DFT results

| compound | symmetry | case | method | result |
|---|---|---|---|---|
| TiRuAgAl | I-4m2 | (100) surface, 7.5 Å film | HSEsol | calculated bandgap 0.00 eV |
| Zr6PtPd | I4/mmm | (100) surface, 9.3 Å film | r2SCAN+D3(BJ)-ATM | calculated bandgap 0.00 eV |
| rhombohedral Al6 Ni1 | R-3 | (11-20)-oriented surface, slab thickness = 11.0 Å | DFT-HSE06 | work function Φ 4.02 eV |
| tetragonal Fe1 Ir6 W1 | P4/mmm | Au substituting for Ir (Au_Ir) (site 2 of 2), 1 out of 24 | HSEsol | DOS near EF (about ±0.4 eV) 0.363 states/eV per atom; total spin magnetic moment of the cell 0.000 μB; largest single-site spin moment (m_max) 3.735 μB |